compound; symmetry; system; theory; remark; binding energy to the dislocation (positive = attractive) for a mid-gap Fermi level, charge state 0 at the core and -1 in the bulk [eV]; E_b to the dislocation (q = +1, E_b > 0 attractive) [eV]; E_b to the dislocation (q = 0, E_b > 0 attractive) [eV]; E_b to the dislocation (q = -1, E_b > 0 attractive) [eV]
SiC; F-43m; B on Si's site at the C core of the 90° Shockley partial, Burgers vector 1/6⟨112⟩, line along ⟨110⟩, glide plane (111), core structure: glide set, with the double-period reconstruction, one defect per 12.3 Å of line; r2SCAN; this method missed its lab check in Si; 0.72; 2.01; 1.46; 0.54